Simulation summary

P-type conduction in RbVO₂(SO₄)·3H₂O in P2₁ was studied in HSE06 + SOC (remark: The holes are so heavy that they may hop rather than move in bands, which the calculation assumes), where its Seebeck coefficient at 900 K and a carrier concentration of 1e+18 cm⁻³ equals 876 μV K⁻¹, its Seebeck coefficient at 900 K and a carrier concentration of 1e+19 cm⁻³ equals 678 μV K⁻¹, its Seebeck coefficient at 900 K and a carrier concentration of 1e+20 cm⁻³ equals 479 μV K⁻¹ and its Seebeck coefficient at 900 K and a carrier concentration of 1e+21 cm⁻³ equals 280 μV K⁻¹.
Within HSE06 + SOC, n-type conduction in zircon-type yttrium arsenate in I4₁/amd is found to have a Seebeck coefficient at 900 K and a carrier concentration of 1e+18 cm⁻³ of -541 μV K⁻¹, a Seebeck coefficient at 900 K and a carrier concentration of 1e+19 cm⁻³ of -344 μV K⁻¹ and a Seebeck coefficient at 900 K and a carrier concentration of 1e+20 cm⁻³ of -162 μV K⁻¹.
P-type conduction in ZnBe₂Se₃ in Cc was studied in r2SCAN + SOC, where its Seebeck coefficient at 900 K and a carrier concentration of 1e+18 cm⁻³ equals 672 μV K⁻¹, its Seebeck coefficient at 900 K and a carrier concentration of 1e+19 cm⁻³ equals 475 μV K⁻¹, its Seebeck coefficient at 900 K and a carrier concentration of 1e+20 cm⁻³ equals 283 μV K⁻¹ and its Seebeck coefficient at 900 K and a carrier concentration of 1e+21 cm⁻³ equals 126 μV K⁻¹.
Within HSE06 + SOC, n-type conduction in AgBF₄ (silver(I) tetrafluoroborate) in Pnma is found to have a Seebeck coefficient at 900 K and a carrier concentration of 1e+18 cm⁻³ of -575 μV K⁻¹, a Seebeck coefficient at 900 K and a carrier concentration of 1e+19 cm⁻³ of -378 μV K⁻¹ and a Seebeck coefficient at 900 K and a carrier concentration of 1e+20 cm⁻³ of -190 μV K⁻¹.
P-type conduction in β-barium tetraborate was studied in r2SCAN + SOC, where its Seebeck coefficient at 900 K and a carrier concentration of 1e+18 cm⁻³ equals 812 μV K⁻¹, its Seebeck coefficient at 900 K and a carrier concentration of 1e+19 cm⁻³ equals 613 μV K⁻¹, its Seebeck coefficient at 900 K and a carrier concentration of 1e+20 cm⁻³ equals 415 μV K⁻¹ and its Seebeck coefficient at 900 K and a carrier concentration of 1e+21 cm⁻³ equals 216 μV K⁻¹.
Within HSE06 + SOC, n-type conduction in Sr₂Ca₃P₄ in P2₁/c is found to have a Seebeck coefficient at 900 K and a carrier concentration of 1e+18 cm⁻³ of -772 μV K⁻¹, a Seebeck coefficient at 900 K and a carrier concentration of 1e+19 cm⁻³ of -577 μV K⁻¹, a Seebeck coefficient at 900 K and a carrier concentration of 1e+20 cm⁻³ of -378 μV K⁻¹ and a Seebeck coefficient at 900 K and a carrier concentration of 1e+21 cm⁻³ of -174 μV K⁻¹.
N-type conduction in BaZn(CO₃)₂ in R3̄ was studied in HSE06 + SOC, where its Seebeck coefficient at 900 K and a carrier concentration of 1e+18 cm⁻³ equals -611 μV K⁻¹, its Seebeck coefficient at 900 K and a carrier concentration of 1e+19 cm⁻³ equals -414 μV K⁻¹, its Seebeck coefficient at 900 K and a carrier concentration of 1e+20 cm⁻³ equals -223 μV K⁻¹ and its Seebeck coefficient at 900 K and a carrier concentration of 1e+21 cm⁻³ equals -76 μV K⁻¹.
N-type conduction in GaTiSbO₆ in P4₂nm was studied in r2SCAN + SOC, where its Seebeck coefficient at 900 K and a carrier concentration of 1e+18 cm⁻³ equals -686 μV K⁻¹, its Seebeck coefficient at 900 K and a carrier concentration of 1e+19 cm⁻³ equals -488 μV K⁻¹, its Seebeck coefficient at 900 K and a carrier concentration of 1e+20 cm⁻³ equals -294 μV K⁻¹ and its Seebeck coefficient at 900 K and a carrier concentration of 1e+21 cm⁻³ equals -131 μV K⁻¹.
Electrons in Ba2SrTi3O9 in Cmm2 was studied in r2SCAN + SOC, where its Seebeck coefficient at 900 K and a carrier concentration of 1e+18 cm⁻³ equals -678 μV K⁻¹, its Seebeck coefficient at 900 K and a carrier concentration of 1e+19 cm⁻³ equals -480 μV K⁻¹, its Seebeck coefficient at 900 K and a carrier concentration of 1e+20 cm⁻³ equals -285 μV K⁻¹ and its Seebeck coefficient at 900 K and a carrier concentration of 1e+21 cm⁻³ equals -118 μV K⁻¹.
P-type conduction in CdInPS in R3m was studied in r2SCAN + SOC, where its Seebeck coefficient at 900 K and a carrier concentration of 1e+18 cm⁻³ equals 666 μV K⁻¹, its Seebeck coefficient at 900 K and a carrier concentration of 1e+19 cm⁻³ equals 471 μV K⁻¹, its Seebeck coefficient at 900 K and a carrier concentration of 1e+20 cm⁻³ equals 279 μV K⁻¹ and its Seebeck coefficient at 900 K and a carrier concentration of 1e+21 cm⁻³ equals 122 μV K⁻¹.
Within r2SCAN + SOC, p-type conduction in orthorhombic scandium molybdate (remark: The holes are so heavy that they may hop rather than move in bands, which the calculation assumes) is found to have a Seebeck coefficient at 900 K and a carrier concentration of 1e+18 cm⁻³ of 847 μV K⁻¹, a Seebeck coefficient at 900 K and a carrier concentration of 1e+19 cm⁻³ of 649 μV K⁻¹, a Seebeck coefficient at 900 K and a carrier concentration of 1e+20 cm⁻³ of 451 μV K⁻¹ and a Seebeck coefficient at 900 K and a carrier concentration of 1e+21 cm⁻³ of 255 μV K⁻¹.
Within HSE06 + SOC, holes in Ag2CdSiSe2S2 in C2 is found to have a Seebeck coefficient at 900 K and a carrier concentration of 1e+18 cm⁻³ of 723 μV K⁻¹, a Seebeck coefficient at 900 K and a carrier concentration of 1e+19 cm⁻³ of 525 μV K⁻¹, a Seebeck coefficient at 900 K and a carrier concentration of 1e+20 cm⁻³ of 329 μV K⁻¹ and a Seebeck coefficient at 900 K and a carrier concentration of 1e+21 cm⁻³ of 152 μV K⁻¹.
Within HSE06 + SOC, p-type conduction in TlIO₄ (thallium(I) periodate) in I4₁/a is found to have a Seebeck coefficient at 900 K and a carrier concentration of 1e+18 cm⁻³ of 825 μV K⁻¹, a Seebeck coefficient at 900 K and a carrier concentration of 1e+19 cm⁻³ of 626 μV K⁻¹, a Seebeck coefficient at 900 K and a carrier concentration of 1e+20 cm⁻³ of 427 μV K⁻¹ and a Seebeck coefficient at 900 K and a carrier concentration of 1e+21 cm⁻³ of 226 μV K⁻¹.
Within r2SCAN + SOC, n-type conduction in Ba₅Bi₂O₂ in C2/m (remark: The undoped crystal's own electrons and holes change the coefficient by 10 μV/K or more up to 10¹⁸ per cm³ at 900 K, and the second set's often at heavier doping and lower temperature too. Those values hang on the gap, and on giving electrons and holes the same relaxation time. r2SCAN usually makes a gap too narrow. HSE06 gives these bands a gap of 1.11 eV) is found to have a Seebeck coefficient at 900 K and a carrier concentration of 1e+18 cm⁻³ of -453 μV K⁻¹, a Seebeck coefficient at 900 K and a carrier concentration of 1e+19 cm⁻³ of -490 μV K⁻¹, a Seebeck coefficient at 900 K and a carrier concentration of 1e+20 cm⁻³ of -302 μV K⁻¹ and a Seebeck coefficient at 900 K and a carrier concentration of 1e+21 cm⁻³ of -134 μV K⁻¹.
P-type conduction in orthorhombic calcium metatantalate was studied in HSE06 + SOC (remark: The holes are so heavy that they may hop rather than move in bands, which the calculation assumes), where its Seebeck coefficient at 900 K and a carrier concentration of 1e+18 cm⁻³ equals 899 μV K⁻¹, its Seebeck coefficient at 900 K and a carrier concentration of 1e+19 cm⁻³ equals 701 μV K⁻¹, its Seebeck coefficient at 900 K and a carrier concentration of 1e+20 cm⁻³ equals 503 μV K⁻¹ and its Seebeck coefficient at 900 K and a carrier concentration of 1e+21 cm⁻³ equals 307 μV K⁻¹.
N-type conduction in Sr₂Zn(OH)₆ (strontium hexahydroxozincate) in P2₁/c was studied in HSE06 + SOC, where its Seebeck coefficient at 900 K and a carrier concentration of 1e+18 cm⁻³ equals -521 μV K⁻¹, its Seebeck coefficient at 900 K and a carrier concentration of 1e+19 cm⁻³ equals -324 μV K⁻¹ and its Seebeck coefficient at 900 K and a carrier concentration of 1e+20 cm⁻³ equals -145 μV K⁻¹.
Within r2SCAN + SOC, n-type conduction in ScB₃O₆ in C2 is found to have a Seebeck coefficient at 900 K and a carrier concentration of 1e+18 cm⁻³ of -765 μV K⁻¹, a Seebeck coefficient at 900 K and a carrier concentration of 1e+19 cm⁻³ of -566 μV K⁻¹, a Seebeck coefficient at 900 K and a carrier concentration of 1e+20 cm⁻³ of -368 μV K⁻¹ and a Seebeck coefficient at 900 K and a carrier concentration of 1e+21 cm⁻³ of -175 μV K⁻¹.
Within HSE06 + SOC, p-type conduction in Ba₃GeS₅ in Pnma is found to have a Seebeck coefficient at 900 K and a carrier concentration of 1e+18 cm⁻³ of 755 μV K⁻¹, a Seebeck coefficient at 900 K and a carrier concentration of 1e+19 cm⁻³ of 556 μV K⁻¹, a Seebeck coefficient at 900 K and a carrier concentration of 1e+20 cm⁻³ of 358 μV K⁻¹ and a Seebeck coefficient at 900 K and a carrier concentration of 1e+21 cm⁻³ of 164 μV K⁻¹.
Within r2SCAN + SOC, n-type conduction in KH₃F₄ in R3̄c is found to have a Seebeck coefficient at 900 K and a carrier concentration of 1e+18 cm⁻³ of -568 μV K⁻¹, a Seebeck coefficient at 900 K and a carrier concentration of 1e+19 cm⁻³ of -371 μV K⁻¹ and a Seebeck coefficient at 900 K and a carrier concentration of 1e+20 cm⁻³ of -184 μV K⁻¹.
Within HSE06 + SOC, holes in Mg3TeO6 in R-3 (remark: The holes are so heavy that they may hop rather than move in bands, which the calculation assumes) is found to have a Seebeck coefficient at 900 K and a carrier concentration of 1e+18 cm⁻³ of 846 μV K⁻¹, a Seebeck coefficient at 900 K and a carrier concentration of 1e+19 cm⁻³ of 648 μV K⁻¹, a Seebeck coefficient at 900 K and a carrier concentration of 1e+20 cm⁻³ of 450 μV K⁻¹ and a Seebeck coefficient at 900 K and a carrier concentration of 1e+21 cm⁻³ of 250 μV K⁻¹.
Electrons in Al7S10 in R32 was studied in HSE06 + SOC, where its Seebeck coefficient at 900 K and a carrier concentration of 1e+18 cm⁻³ equals -679 μV K⁻¹, its Seebeck coefficient at 900 K and a carrier concentration of 1e+19 cm⁻³ equals -480 μV K⁻¹, its Seebeck coefficient at 900 K and a carrier concentration of 1e+20 cm⁻³ equals -282 μV K⁻¹ and its Seebeck coefficient at 900 K and a carrier concentration of 1e+21 cm⁻³ equals -89 μV K⁻¹.
P-type conduction in Y₄C₃ in I4̄3d was studied in HSE06 + SOC, where its Seebeck coefficient at 900 K and a carrier concentration of 1e+18 cm⁻³ equals 584 μV K⁻¹, its Seebeck coefficient at 900 K and a carrier concentration of 1e+19 cm⁻³ equals 391 μV K⁻¹, its Seebeck coefficient at 900 K and a carrier concentration of 1e+20 cm⁻³ equals 204 μV K⁻¹ and its Seebeck coefficient at 900 K and a carrier concentration of 1e+21 cm⁻³ equals 68 μV K⁻¹.
P-type conduction in Al₄TiO₈ in C2/m was studied in HSE06 + SOC (remark: The holes are so heavy that they may hop rather than move in bands, which the calculation assumes), where its Seebeck coefficient at 900 K and a carrier concentration of 1e+18 cm⁻³ equals 847 μV K⁻¹, its Seebeck coefficient at 900 K and a carrier concentration of 1e+19 cm⁻³ equals 649 μV K⁻¹, its Seebeck coefficient at 900 K and a carrier concentration of 1e+20 cm⁻³ equals 451 μV K⁻¹ and its Seebeck coefficient at 900 K and a carrier concentration of 1e+21 cm⁻³ equals 254 μV K⁻¹.
P-type conduction in La₂O₂(O₂) in C2/m was studied in r2SCAN + SOC, where its Seebeck coefficient at 900 K and a carrier concentration of 1e+18 cm⁻³ equals 848 μV K⁻¹, its Seebeck coefficient at 900 K and a carrier concentration of 1e+19 cm⁻³ equals 650 μV K⁻¹, its Seebeck coefficient at 900 K and a carrier concentration of 1e+20 cm⁻³ equals 452 μV K⁻¹ and its Seebeck coefficient at 900 K and a carrier concentration of 1e+21 cm⁻³ equals 257 μV K⁻¹.